Simulation summary

Within r²SCAN+U+rVV10, VTcBr2Cl4 [C2] is found to have a volumetric mass density of 3.83 g/cc. H3B7O9 [P1] was studied in PBE, where its volumetric mass density equals 0.79 g/cc, its decomposition energy (negative if stable) equals 22 meV/atom and its cohesive energy of the solid equals 6.00 eV/atom. Within r²SCAN, the sodium cadmium osmium oxide Na3Cd2OsO6 [C2/m, monoclinic] is found to have a volumetric mass density of 6.49 g/cc, a decomposition energy (negative if stable) of 0 meV/atom and a cohesive energy of the solid of 4.03 eV/atom. Within PBE, LiAu [F-43m] is found to have a V/N of 26.0 Å3/atom.